Compound	Case	Theory	Remark	Result
initially unpassivated aluminum (111) surface with bromine adsorbed to an areal density of 3.6 atoms/nm²	periodic surface cell, 0.83 nm² in area	r²SCAN+rVV10	from a provisional projection	ICOHP(Br-Al), mean for added Br bonded to 2 Al -2.94 eV; ⟨ICOBI⟩(Br–Al), added Br, CN_Al = 2 0.43
originally bare (0001) face of alpha-Al₂O₃ after uptake of 7.3 HBr molecules per square nanometer	periodic surface cell, 1.37 nm² in area	r²SCAN+rVV10	a rebuilt layer, which a real surface needn't reach; from a provisional projection	ICOHP(Br-Al), mean for added Br bonded to 1 Al -7.14 eV; ⟨ICOBI⟩(Br–Al), added Br, CN_Al = 1 0.96
AlN(0001) surface with 3/4 ML NH₂ and 1/4 ML NH₃ atop Al, after substitution of Br for 6.0 NH₂ per nm²	periodic surface cell, 1.00 nm² in area	r²SCAN+rVV10	a rebuilt layer, which a real surface needn't reach; from a provisional projection; the polar slab has an unscreened field	ICOHP(Br-Al), mean for added Br bonded to 1 Al -5.64 eV; ⟨ICOBI⟩(Br–Al), added Br, CN_Al = 1 0.73